Compound & Symmetry & Method & Volume [Å³/atom] \\
\hline
LuNbO4 & I41/amd & HSE06 hybrid DFT & 14.1 \\